Computed values

NaBC (space group P6₃/mmc), ε_biax = -3% in the (0001) plane by DFT-HSE06 → calculated min. direct gap 1.514 eV